DFT results

Within r2SCAN meta-GGA, Ga3Ba3Si (space group Imm2) is found to have a volume of 31.9 Å³/atom.
Ag5ZrY4 (space group P4/mmm) was studied in r2SCAN meta-GGA, where its volume equals 23.1 Å³/atom.